{"compound": "CaLaPTe (11-20)", "space_group": "R3m, No. 160", "system": "film thickness 15.1 Å", "method": "r²SCAN+SOC", "remark": "doubtful: it includes the strain energy of another functional's geometry", "E_surf [J m⁻²]": 0.94}
{"compound": "Mo3VS7Te", "space_group": "Pm", "system": "Br substituting for S (site 7 of 7), 1 in 14", "method": "r²SCAN+D3(BJ)", "DOS near EF (about ±0.4 eV) [states/eV per atom]": 0.224}